Computed values

DFT (r2SCAN) run on amorphous In-Zn-O with In:Zn = 2:1, O atom (bonded to 2 In and 2 Zn at 1.98 to 2.21 Å), melt-quench model no. 2, without defects (remark: such values missed their lab check; a learned potential made the glass) finished: quadrupole coupling C_Q of ¹⁷O = -3.12 MHz, field-gradient asymmetry η = 0.76
DFT (r2SCAN) run on reduced-density amorphous InGaZnO4 (ρ = 5.24 g cm⁻³), O atom (bonded to 1 In, 1 Ga and 1 Zn; 3.27 Å from the defect) at an O vacancy (charge 0; the missing O was bonded to 1 In, 1 Ga and 1 Zn; nearest metals Ga at 1.5 Å, Zn at 1.7 Å, In at 2.3 Å, Zn at 3.0 Å and Zn at 3.2 Å) (remark: such values missed their lab check; a learned potential made the glass; the structure isn't a minimum in HSE06) finished: quadrupole coupling C_Q of ¹⁷O = 5.01 MHz, field-gradient asymmetry η = 0.36
HSE06 on r²SCAN geometries run on amorphous In-Zn-O with In:Zn = 5:1, O atom (bonded to 4 In; 3.22 Å from the defect) at interstitial H (charge -1; as a hydroxyl; nearest metals Zn at 2.5 Å, In at 2.6 Å, In at 2.8 Å, In at 2.9 Å and In at 2.9 Å) (remark: such values missed their lab check; a learned potential made the glass; it may ionize in a larger cell; metals trap two of the electrons, and in HSE06 such forms are almost never as stable as charge +1; includes a lasting rearrangement of the glass) finished: quadrupole coupling C_Q of ¹⁷O = 3.00 MHz
LAK on r²SCAN geometries run on In-Ga-Zn oxide (amorphous, 1:3:2 metal atomic ratio), O atom (bonded to 2 Ga and 1 Zn; 2.78 Å from the defect) at an O vacancy holding one H (charge +1; as H on metal; the missing O was bonded to 2 Ga and 1 Zn; nearest metals Ga at 2.0 Å, Ga at 2.0 Å, Zn at 2.9 Å, Ga at 3.2 Å and Ga at 3.3 Å) (remark: such values missed their lab check; a learned potential made the glass) finished: quadrupole coupling C_Q of ¹⁷O = 4.62 MHz